Calculated properties

[HSE06] HfO2 (Pca21), C on O's site, in its lowest form at each charge (remark: the supercell may bias an open shell's anisotropy; not checked against measurements): change in formation energy per unit tensile biaxial strain in the (001) plane for charge state +1 with the Fermi level at the valence band maximum = -291 meV/%, strain coefficient of the formation energy for uniaxial stress along [100], tension positive, charge state q = +1, E_F = VBM = -139 meV/%
[r2SCAN] sapphire (Al₂O₃), vacancy–H complex (V_{Al}–Hᵢ), global-minimum configuration found for each charge state (remark: the spin is unsure; the supercell may bias an open shell's anisotropy; not checked against measurements): strain derivative of the formation energy in charge state 0 under tensile biaxial strain in the (001) plane = -33 meV/%, dE_f/dε for uniaxial stress ∥ [100] (ε > 0 in tension, q = 0, min. over orientations) = -21 meV/%, strain derivative of the defect formation energy for uniaxial stress along [100] (tensile strain positive), charge state 0, maximum over defect orientations = 5 meV/%
[HSE06] InGaZnO4 (P2/m), Al on Zn's site next to a vacancy of In, with its cations ordered, in its lowest form at each charge (remark: the supercell may bias an open shell's anisotropy; not checked against measurements): change in formation energy per unit tensile biaxial strain in the (001) plane for charge state -1 with the Fermi level at the valence band maximum = 79 meV/%, strain coefficient of the formation energy for uniaxial stress along [100], tension positive, charge state q = -1, E_F = VBM = 52 meV/%